[r²SCAN] Mn5Co6Si (No. 71), (101) facet: work function = 4.3 eV
[r²SCAN] La5IrSe4 (No. 87), (001) facet: work function = 2.8 eV
[r2SCAN+rVV10] Co7Pt3 (No. 12), (310) facet: work function = 4.9 eV
[RPBE] Pd5Se4 (No. 14), (10-3) facet: work function = 5.1 eV